Within r2SCAN, Zr substituting for Ti in TiVFeCo [F-43m] (1 in 8) (remark: doubtful) is found to have an a of 5.900 Å, a ⟨d⟩ from the doped site to its 8 NNs of 2.626 Å and a volume change per atom of 1.678 %. Within HSE06, the (100) surface of RuNiSi [Pnma] (8.2 Å film) is found to have an electron work function of 4.31 eV. Within HSE12, hexagonal Ti$_5$Si$_3$ is found to have a DOS near E$_F$ (about ±0.4 eV) of 0.346 states/eV per atom. Within LDA, the (11-20) surface of CaCu2Si [R-3m] (4.1 Å film) is found to have a DOS near E$_F$ (about ±0.2 eV) of 0.369 states/eV per atom. A Sn substitutional on Co (SnCo) in delafossite PtCoO$_2$ (1 in 7) was studied in HSE06 (remark: doubtful: it includes the strain energy of another functional's geometry), where its ΔE$_{sub}$ equals 1.87 eV. K$_{16}$Au$_4$TeCl$_{11}$ [#139] was studied in HSE06 (remark: doubtful: the run may have ended in a false, metastable or unconverged electronic or spin state), where its theoretical widest gap in the density of states around E$_F$ equals 3.302 eV and its theoretical E$_{LUMO}$ − E$_{HOMO}$ equals 0.000 eV. Within PBEsol, CsK$_2$At$_3$ [#164] is found to have a compression modulus of 10 GPa. the Pt$_3$Ni$_4$(010) surface [#71] (3.6 Å film) was studied in r2SCAN, where its specific surface energy equals 2.26 J m⁻². ordered GaTe$_{0.5}$Se$_{0.5}$ [#10] was studied in r2SCAN+D3(BJ) (remark: doubtful), where its average electron effective mass equals 0.19 m₀. A (001) slab of Sc$_6$Ag$_5$Sn (about 7 Å thick ({110} on the underlying cubic axes), with Cu for the outermost Ag) was studied in WC (remark: doubtful), where its DOS near E$_F$ (about ±0.2 eV) equals 1.255 states/eV per atom. RhPt$_2$Pd$_8$ [#12] was studied in PBEsol (remark: without LO-TO splitting), where its highest optical phonon frequency at Γ equals 217 cm-1. Within PBEsol, the MgYPt$_2$(110) surface [#225] (9.4 Å film) is found to have a theoretical band gap of 0.00 eV.